Calculations on CH3NHCH2 adsorbed on the Mo(110) surface with rev-vdW-DF2 yield a shortest bond from adsorbate C to surface Mo of 2.28 Å, a shortest bond from adsorbate N to surface Mo of 2.23 Å, a longest C-H bond length within the adsorbate of 1.13 Å, a longest C-N bond length within the adsorbate of 1.49 Å and a N-H bond length within the adsorbate of 1.03 Å.